| Compound | Space group | Theory | Remark | Formation energy [eV per atom] |
|---|---|---|---|---|
| Mo4Co3Pt3 | P3m1 | N12 | doubtful: it includes the strain energy of another functional's geometry | 0.09 |
| CaCd3Se2Te2 | P3m1, #156 | HSE06 hybrid DFT | - | -0.87 |
| MgIr2CoC | P4/mmm, #123 | SevenNet-l3i5 (machine-learned potential) | - | -0.02 |
| MgAu5Hg2 | I4/mmm, #139 | vdW-DF3-opt2 | - | -0.16 |